Calculated properties

r²SCAN predicts that Ru in Fm-3m, No. 225 (uniaxial tension along [111] superimposed on a constant hydrostatic pressure of 8 GPa, other stress components relaxed, stress and strain relative to the hydrostatic state) (remark: past the first instability in r2SCAN) has a [1-10] lateral strain at a longitudinal tensile strain of 5% of -0.8 %, a [1-10] lateral strain at a longitudinal tensile strain of 7.5% of -1.2 %, a [1-10] lateral strain at a longitudinal tensile strain of 10% of -1.5 %, a [1-10] lateral strain at a longitudinal tensile strain of 12.5% of -1.8 %, a [1-10] lateral strain at a longitudinal tensile strain of 15% of -2.1 % and a [1-10] lateral strain at a longitudinal tensile strain of 17.5% of -2.5 %.